Within r2SCAN+rVV10, Co single atom + V_Se(top) + V_Se(bottom), nearest pair, in free-standing 1T-PtSe$_{2}$ monolayer (at the saddle point for penetration through the sheet) is found to have an atom-to-midplane distance of the sheet of 1.48 Å, a Bader effective charge of Co, positive for electron loss of 0.63 e, a μ_Co (Hirshfeld) of 2.14 Bohr magnetons, a net spin moment of 3 Bohr magnetons, a closest Co–Pt distance of 2.40 Å and a closest Co–Se distance of 2.58 Å.
single V atom on a freestanding h-BN sheet, one layer thick, with a divacancy (at the saddle point for penetration through the sheet) was studied in r2SCAN+rVV10, where its atom-to-midplane distance of the sheet equals 0.20 Å, its Bader effective charge of V, positive for electron loss equals 1.35 e, its μ_V (Hirshfeld) equals 2.30 Bohr magnetons, its net spin moment equals 3 Bohr magnetons, its closest V–N distance equals 1.86 Å and its closest V–B distance equals 2.08 Å.
one Rh atom on free-standing pristine monolayer 1H-MoSe2 (where it lands) was studied in r2SCAN+rVV10 (remark: this method missed its lab check), where its atom-to-midplane distance of the sheet equals 2.80 Å.
Within r2SCAN+rVV10, one Ga atom on a free-standing 1H-MoSe$_{2}$ monolayer with an Se tetravacancy, two adjacent sites vacant in both the top and bottom faces (where the atom settles on the sheet) (remark: this method missed its lab check) is found to have an atom-to-midplane distance of the sheet of 0.88 Å.
Within r2SCAN+rVV10, one Ru atom on free-standing monolayer h-BN with a single B vacancy, at 6% biaxial tension (where it lands) (remark: this method missed its lab check) is found to have an atom-to-midplane distance of the sheet of 0.82 Å.
Within r2SCAN+rVV10, a single Sr atom on free-standing graphene with a six-atom hole (one ring) (where the atom settles on the sheet) (remark: this method missed its lab check) is found to have an atom-to-midplane distance of the sheet of 0.00 Å.
Within r2SCAN+rVV10, single Li atom on freestanding monolayer 1H-MoSe$_{2}$ with a V_Mo defect (where the atom settles on the sheet) (remark: this method missed its lab check) is found to have an atom-to-midplane distance of the sheet of 0.00 Å.
Within r2SCAN+rVV10, one Mg atom on free-standing pristine monolayer 1H-MoTe2 (where it lands) (remark: this method missed its lab check) is found to have an atom-to-midplane distance of the sheet of 4.20 Å.
Within r2SCAN+rVV10, one Sr atom on free-standing pristine monolayer 1H-MoS2 (where it lands) (remark: this method missed its lab check) is found to have an atom-to-midplane distance of the sheet of 3.56 Å.
single K atom on freestanding monolayer 1H-MoS$_{2}$ with a V_Mo defect (where the atom settles on the sheet) was studied in r2SCAN+rVV10 (remark: this method missed its lab check), where its atom-to-midplane distance of the sheet equals 3.91 Å.
a single Si atom on freestanding pristine 1L h-BN (position: landing site) was studied in r2SCAN+rVV10, where its distance to the membrane center plane equals 2.27 Å, its Bader net charge Q_Si equals 0.10 e, its magnetic moment in the PAW sphere of Si equals 0.51 μB, its closest Si···N contact distance between guest and sheet equals 2.16 Å, its maximal single-atom displacement in the host sheet equals 0.30 Å and its total magnetic moment equals 2 Bohr magnetons.
Within r2SCAN+rVV10, one Ru atom on suspended graphene bearing a triple-vacancy defect (where the atom settles on the sheet) (remark: this method missed its lab check) is found to have an atom-to-midplane distance of the sheet of 0.36 Å.
one Bi atom on free-standing pristine monolayer 1T-HfSe2 (at the transition state for passing through) was studied in r2SCAN+rVV10, where its atom-to-midplane distance of the sheet equals 0.97 Å, its Bader effective charge of Bi, positive for electron loss equals 0.27 e, its closest Bi–Se distance equals 2.69 Å, its closest Bi–Hf distance equals 2.81 Å and its energy required to deform the sheet equals 4.34 eV.
one Ir atom on free-standing monolayer h-BN with a six-atom hole (one ring) whose 6 rim atoms each carry one H (where the atom settles on the sheet) was studied in r2SCAN+rVV10 (remark: this method missed its lab check), where its atom-to-midplane distance of the sheet equals 1.64 Å.
one Ta atom on free-standing monolayer 1H-MoS2 with two neighbouring empty S columns (where it lands) was studied in r2SCAN+rVV10 (remark: this method missed its lab check), where its atom-to-midplane distance of the sheet equals 1.61 Å.
Within r2SCAN+rVV10, a single H atom on freestanding pristine hexagonal 2L-SiO$_{2}$ (at its deepest site) is found to have a distance to the membrane center plane of 0.03 Å, a Bader net charge Q_H of 0.01 e, a magnetic moment in the PAW sphere of H of 0.38 μB, a closest H···O contact distance between guest and sheet of 3.03 Å, a closest H···Si contact distance between guest and sheet of 3.42 Å and a maximal single-atom displacement in the host sheet of 0.03 Å.